Computed values

At the optB86b-vdW on r2SCAN geometries level, dissolved Zn in TiSi in Pnma (rich limits set by the pure elements or spontaneous vacancies, ignoring other compounds) (remark: the same calculation in r2SCAN missed its lab check) shows an activation energy for Si-vacancy-mediated diffusion at equilibrium under Ti-rich conditions, referenced to the most stable site of 4.11 eV and a Q (V_Si mechanism, equilibrium, Si-rich, from the most stable site) of 5.65 eV.
At the r2SCAN level, Li in solid solution in RuSi in Pm-3m, no. 221 (chemical potentials bounded by the elemental phases or spontaneous vacancy formation, competing compounds not considered) (remark: this method missed its lab check; may not be converged with the cell's size; this route is in doubt) shows an activation energy for Si-vacancy-mediated diffusion at equilibrium under Ru-rich conditions, referenced to the most stable site of 2.72 eV and a Q (V_Si mechanism, equilibrium, Si-rich, from the most stable site) of 2.99 eV.